r²SCAN run on K2Pt3PuO12 (potassium platinum plutonium oxide) [R-3m, rhombohedral] finished: absolute local spin moment on Pt including SOC = 0.24 Bohr magnetons, absolute local spin moment on Pu including SOC = 1.10 Bohr magnetons, total spin moment (SOC included) = 3.60 μB per formula unit
r2SCAN+rVV10 run on niobium ditelluride (NbTe2) [R3m, rhombohedral] finished: D(E_F) = 0.41 per eV per atom
r2SCAN+U run on Hg2Mn2SF6 [Fd-3m] finished: E_f = -2.16 eV per atom
r²SCAN run on Mn2PtGa intermetallic [P4/mmm, tetragonal] finished: computed bandgap = 0.00 eV